Calculated properties

With harmonic transition-state theory on optB88-vdW//rev-vdW-DF2, we obtain for the dissociation of adsorbed CCHCHCHC into adsorbed CCHCHCC and H on Al/Co-terminated CoAl(110) with 13.2 preadsorbed Al atoms per nm² (0.91 nm² cell) (remark: the same calculation in rev-vdW-DF2 missed its lab check on clean surfaces' barriers; the surface itself rearranges) a lg(k_fwd/s⁻¹) at 200 °C of 0.2, a lg(k_fwd/s⁻¹) at 300 °C of 2.5, a lg(k_fwd/s⁻¹) at 400 °C of 4.2 and a log₁₀(k_−1/s⁻¹), reverse step, per site with θ = 1 for each reacting adsorbate, T = 300 °C of 3.5. Calculations on the reaction SiI2OH* → SiI2* + OH* on Si-terminated hexagonal MoSi2(10-11) with harmonic transition-state theory on RPBE//rev-vdW-DF2 yield a lg(k_fwd/s⁻¹) at 200 °C of 11.8, a lg(k_fwd/s⁻¹) at 300 °C of 12.0 and a lg(k_fwd/s⁻¹) at 400 °C of 12.2.